Q: What does DFT-r2SCAN give for the (110) surface of zinc-blende SiGe in F-43m (11.8 Å film, hydrogen-capped)?
A: The film thickness t between the outermost non-hydrogen atom centers is 9.750 Å and the closest contact distance among atoms other than hydrogen is 2.384 Å.

Q: What does DFT (LDA) give for the (11-20) surface of NiAs-type chromium antimonide (7.9 Å film)?
A: The workfunction is 4.63 eV.